rhombohedral MgAl2Se4(0001)/hexagonal ZnO(0001)A interface by r²SCAN+rVV10 with HSE06 band edges -> hole barrier from MgAl2Se4 into ZnO 1.77 eV, electron barrier from ZnO into MgAl2Se4 1.21 eV
orthorhombic SiS2(110)/monazite NdPO4(011) interface by r²SCAN+rVV10 -> ideal work of separation (W_sep) 0.321 J/m², smallest cross-interface atomic separation 2.94 Å, dipole-induced potential shift at the interface -0.251 eV
Cd(0001) on YF3(111) (β-YF3 structure) by r²SCAN+rVV10 -> interface distance d_int 2.37 Å
orthorhombic Rb2P3(001)/tetragonal TeO2(101) interface by r²SCAN+rVV10 -> ideal work of separation (W_sep) 0.391 J/m², smallest cross-interface atomic separation 2.69 Å, dipole-induced potential shift at the interface -2.01 eV